Compound, Symmetry, Case, Functional, Remark, Result
product complex of the gas-phase reaction Mo(N(CH3)2)4 + SiH(NH2)3 → MoH(N(CH3)2)3 + Si(NH2)3(N(CH3)2), -, singlet; second reactant: a molecular model of a hydride on nitride; surface modeled: silicon nitride, PBE0-D3(BJ)//ωB97X-D3(BJ), not checked against measurements, ΔH_298 with respect to the isolated reactants -22.5 kJ mol⁻¹
oxidative addition [Rh(Me-amd)(CO)] + H₂S → [RhH(Me-amd)(SH)(CO)] in the gas phase, -, "Me-amd: N,N'-dimethylacetamidinate", transition-state theory with Eckart tunneling on PW6B95-D3(BJ)//ωB97X-D3(BJ), "the same calculation in ωB97M-V missed its lab check on rates; in ωB97M-V at 300 °C it's limited by collisions, so only an upper bound; overstated, as the saddle lies below the reactants; may be far slower at low pressure", log10(k_∞/cm³ molecule⁻¹ s⁻¹) at 100 °C -9.4; log10(k_∞/cm³ molecule⁻¹ s⁻¹) at 200 °C -9.3; log10(k_∞/cm³ molecule⁻¹ s⁻¹) at 300 °C -9.3; log10(k_∞/cm³ molecule⁻¹ s⁻¹) at 400 °C -9.3
"bare CoSi2(111), ending in a Si-Co-Si trilayer", -, "surface Si atom (bonded to Co, and to 2 Cl and P of the adsorbate; 1.1 Å above the adsorbate-free surface's top heavy atom) beside reacted PCl3 (split into P (on Co and Si), 2 × Cl (on Si) and Cl (on Co and Si)), coverage 0.91 per nm²", PBEsol ΔSCF on r2SCAN+rVV10 geometries, "its lab check passed, but had no case like this; other products may be lower", "binding energy of the Si 2p3/2 photoemission line (zero at the Fermi level, calibrated using one measured line) 100.77 eV; Si 2p3/2 chemical shift referenced to the substrate's own Si 2p3/2 line 1.19 eV"
gas-phase reaction CH3CH2NCH2 → CH2NCH2 + CH3, -, -, a collision-limit estimate on CCSD(T)//PBE0-D3(BJ) with Lindemann falloff, not checked against measurements, "log₁₀ k_ub (s⁻¹), upper bound at T = 300 °C and p(N₂) = 100 Pa -11.3"
"Ta-substituted cubic SrTiO₃ (Pm-3m) ([Ta] = 2.1×10²¹ cm⁻³, 12.5% of Ti sites)", -, "periodically repeated neutral dopants, lattice constants fixed at the undoped r2SCAN values, no SOC", LAK on r2SCAN geometries, the same calculation in HSE06 missed its lab check; forms that distort the whole host were lower, optical effective mass for the same electron doping modeled by a rigid Fermi-level shift in the undoped host 0.818 mₑ; unscreened plasmon energy of the undoped host at matched electron density in the rigid-band approximation (RBA) 1.88 eV
bixbyite O₃Y₂, -, "hafnium at the yttrium position (Hf_{Y}), yttrium site having 6 oxygen neighbours, mean distance 2.28 Å, excess of spin-up over spin-down worth 1 μB at charge 0 and 0 μB at charge -1, charge 0 relaxed to a metastable form", HSE06 + one-dimensional multiphonon theory, "a lower electronic state was found; such values missed their lab check badly, and real capture can be far faster", "direct MPE electron capture cross section at 300 K (initial charge 0) 4.3e-16 cm²; direct MPE electron capture cross section at 150 K (initial charge 0) 2.3e-17 cm²; direct MPE electron capture cross section at 450 K (initial charge 0) 1.5e-15 cm²; electron trapping coefficient at 300 K via direct multiphonon emission, trap charge state 0 prior to capture 7e-09 cm³/s; E_a of the electron capture cross section around 300 K, defect initially in charge state 0 0.09 eV"
pristine tungsten (110) substrate, -, "Ta atom (in C8H24N4Ta; bonded to 4 N, and to W of the surface) of the adsorbed product of the step Ta(NMe2)5 → Ta(NMe2)4* + NMe2*, adsorption density 0.88 nm⁻²", r2SCAN on r2SCAN+rVV10 geometries, the product may have lower forms, "Q_Bader of Ta (ground state) 1.95 e; Ta Bader charge (core-hole state, incl. hole charge) 1.43 e; increase in the adsorbate's Bader electron population with the core hole (an overestimate of the charge transfer) 1.23"
alpha-Al2O3, R-3c, "Mo on Al's site, net spin 2 μB at charge -1 and 1 μB at charge -2", HISS, such values missed their lab check, luminescence band width at 0 K for capture of a hole by the defect with charge -2 0.72 eV
a Si dangling bond (backed by two Si and one Ge) near the interface of HfO2/SiO2 on Si0.75Ge0.25(001) strained to Si, -, "0.4 Å into the Si0.75Ge0.25 from interface 1, the upper (001) face of Si0.75Ge0.25 against SiO2, total charge 0, reaction: Si-H + H′2 → Si-H′ + HH′", HSE06 hybrid DFT, "one path at one site in one model; more than one step, with one saddle converged; this method missed its lab check", "E_a,fwd 2.80 eV; barrier height for the reverse reaction 2.45 eV"
Si DB backed by three Si atoms near the Si(001)/SiO₂ interface, -, "0.7 Å into the Si from interface 2, total charge 0, reaction: Si-H + H2O → Si-OH + H2", r2SCAN+rVV10, one path at one site in one model; not checked against measurements, reactant-state energy measured from the neutral passivated site and a gas-phase H₂O molecule at infinite separation -0.44 eV; energy of the transition state with respect to a lone neutral passivated site and a free H₂O molecule 1.21 eV; final-state energy relative to the isolated neutral passivated site and gas-phase H₂O -0.62 eV
β-Si₃N₄(0001) at surface densities of 6.0 F nm⁻² and 6.0 NH nm⁻², -, "etch step (*N)2(*NH)SiF + HCl(g) → (*N)(*NH)SiClF + *NH (HCl breaking the Si-N back bond (to *N)), supercell cross-section 1.50 nm²", HSE06-D3(BJ)//r2SCAN+rVV10, one edge is a state of the slab's back; the saddle covers only a later part of the step, "computed gap between the highest occupied and lowest unoccupied levels of the thin slab at the TS, including surface states 5.01 eV"
otherwise clean GaP(001)-2×4 with mixed dimers, -, "reaction AsH2C(CH3)3(g) + Cl* → AsHC(CH3)3* + HCl(g) (exchange with a surface group; the molecule's H atom bonds to the surface group's Cl atom, and the rest of the molecule stays on the surface) at a surface Ga atom, a neighbouring P bears H, 2.36 nm² cell", transition-state theory on HSE06-D3(BJ)//r2SCAN+rVV10, not checked against measurements; the barrier may be largely the molecule's release from another site; the products lie above the transition state, log10(k/s⁻¹) from the adsorbed state at 400 °C 4.3; log10(k/s⁻¹) from the adsorbed state at 550 °C 5.8; log10(k/s⁻¹) from the adsorbed state at 700 °C 6.9